According to HSE06, Zn2SnGeO6 (R3) has a calculated smallest direct gap of 3.235 eV.